We ran r2SCAN on HfRhPt₆ in P4/mmm and found that its mean Bader basin volume (Hf) is 11.2 Å³, its mean Bader basin volume (Rh) is 13.8 Å³ and its mean Bader basin volume (Pt) is 16.6 Å³.
We ran r2SCAN on RhSbAs in P2₁/c and found that its mean Bader basin volume (Rh) is 17.4 Å³, its mean Bader basin volume (Sb) is 22.4 Å³ and its mean Bader basin volume (As) is 19.4 Å³.
When VS₄At in P1̄ is calculated with r²SCAN+rVV10, the mean Bader basin volume (V) is 8.7 Å³, the mean Bader basin volume (S) is 25.1 Å³ and the mean Bader basin volume (At) is 46.0 Å³.
When Rb3SbSe3 in P213 is calculated with r²SCAN+rVV10, the mean Bader basin volume (Rb) is 29.6 Å³, the mean Bader basin volume (Sb) is 34.8 Å³ and the mean Bader basin volume (Se) is 44.4 Å³.
We ran r2SCAN on Ca₃CuIn₃Sn₂ in P6̄2m and found that its mean Bader basin volume (Ca) is 15.0 Å³, its mean Bader basin volume (Cu) is 21.7 Å³, its mean Bader basin volume (In) is 28.3 Å³ and its mean Bader basin volume (Sn) is 38.2 Å³.
We ran r2SCAN on K2ZnCr2O8·2H2O in C2/c and found that its mean Bader basin volume (K) is 18.9 Å³, its mean Bader basin volume (Zn) is 8.7 Å³, its mean Bader basin volume (Cr) is 7.2 Å³, its mean Bader basin volume (O) is 16.3 Å³ and its mean Bader basin volume (H) is 1.8 Å³.
We ran r2SCAN on HfAu₆Zn₆ in P6/mmm and found that its mean Bader basin volume (Hf) is 14.4 Å³, its mean Bader basin volume (Au) is 21.1 Å³ and its mean Bader basin volume (Zn) is 11.4 Å³.
We ran r2SCAN on Cr₂CoC in Pnma and found that its mean Bader basin volume (Cr) is 9.8 Å³, its mean Bader basin volume (Co) is 11.2 Å³ and its mean Bader basin volume (C) is 9.2 Å³.
When Pd9ZnIn2 in P4/mmm is calculated with r2SCAN, the mean Bader basin volume (Pd) is 16.2 Å³, the mean Bader basin volume (Zn) is 11.3 Å³ and the mean Bader basin volume (In) is 14.5 Å³.
When Y2FeGa in P4/mmm is calculated with r2SCAN, the mean Bader basin volume (Y) is 17.0 Å³, the mean Bader basin volume (Fe) is 26.0 Å³ and the mean Bader basin volume (Ga) is 28.4 Å³.
We ran r²SCAN+rVV10 on KNa₂TlCl₄ in P2/m and found that its mean Bader basin volume (K) is 20.7 Å³, its mean Bader basin volume (Na) is 9.4 Å³, its mean Bader basin volume (Tl) is 30.9 Å³ and its mean Bader basin volume (Cl) is 34.7 Å³.
We ran r²SCAN+rVV10 on C₂₈H₁₆N₄O₂S₂ in P1̄ and found that its mean Bader basin volume (C) is 9.7 Å³, its mean Bader basin volume (H) is 6.3 Å³, its mean Bader basin volume (O) is 14.1 Å³, its mean Bader basin volume (N) is 22.8 Å³ and its mean Bader basin volume (S) is 24.3 Å³.
We ran r²SCAN+U on Fe₄(PO₄)₃ in C2/c and found that its mean Bader basin volume (Fe) is 10.1 Å³, its mean Bader basin volume (P) is 2.7 Å³ and its mean Bader basin volume (O) is 14.1 Å³.
When Ca₃Ni₄Cu₂ in C2/m is calculated with r2SCAN, the mean Bader basin volume (Ca) is 14.4 Å³, the mean Bader basin volume (Ni) is 19.1 Å³ and the mean Bader basin volume (Cu) is 19.2 Å³.
When Ce₂CoGe in P2₁/m is calculated with r2SCAN, the mean Bader basin volume (Ce) is 23.1 Å³, the mean Bader basin volume (Co) is 17.8 Å³ and the mean Bader basin volume (Ge) is 24.8 Å³.
We ran r2SCAN on CeCdAsO in P4/nmm and found that its mean Bader basin volume (Ce) is 19.6 Å³, its mean Bader basin volume (Cd) is 19.3 Å³, its mean Bader basin volume (As) is 29.0 Å³ and its mean Bader basin volume (O) is 13.4 Å³.
When Y₅NiSb₂ in Pnma is calculated with r²SCAN+rVV10, the mean Bader basin volume (Y) is 19.2 Å³, the mean Bader basin volume (Ni) is 33.4 Å³ and the mean Bader basin volume (Sb) is 40.9 Å³.
When LaScNpO₆ in P3̄1c is calculated with r²SCAN+U, the mean Bader basin volume (La) is 19.6 Å³, the mean Bader basin volume (Sc) is 8.5 Å³, the mean Bader basin volume (Np) is 14.0 Å³ and the mean Bader basin volume (O) is 15.5 Å³.
We ran r²SCAN+U+rVV10 on Li₃MnBr₆ in P2₁/c and found that its mean Bader basin volume (Li) is 4.0 Å³, its mean Bader basin volume (Mn) is 10.9 Å³ and its mean Bader basin volume (Br) is 36.0 Å³.
We ran r2SCAN on Na₂MnTi₂Se₆ in C2/m and found that its mean Bader basin volume (Na) is 9.6 Å³, its mean Bader basin volume (Mn) is 12.0 Å³, its mean Bader basin volume (Ti) is 9.8 Å³ and its mean Bader basin volume (Se) is 33.6 Å³.
When BaNiGa₄ in Pmma is calculated with r2SCAN, the mean Bader basin volume (Ba) is 27.6 Å³, the mean Bader basin volume (Ni) is 15.1 Å³ and the mean Bader basin volume (Ga) is 19.9 Å³.
We ran r²SCAN+rVV10 on RbHg2UCl6 in P-3m1 and found that its mean Bader basin volume (Rb) is 27.9 Å³, its mean Bader basin volume (Hg) is 46.8 Å³, its mean Bader basin volume (U) is 17.2 Å³ and its mean Bader basin volume (Cl) is 32.3 Å³.
We ran r²SCAN+rVV10 on Pt2Bi5 in C2/c and found that its mean Bader basin volume (Pt) is 24.3 Å³ and its mean Bader basin volume (Bi) is 28.0 Å³.
When Cs₂PtHgH₆ in P3̄m1 is calculated with r2SCAN, the mean Bader basin volume (Cs) is 40.5 Å³, the mean Bader basin volume (Pt) is 20.9 Å³, the mean Bader basin volume (Hg) is 49.7 Å³ and the mean Bader basin volume (H) is 10.6 Å³.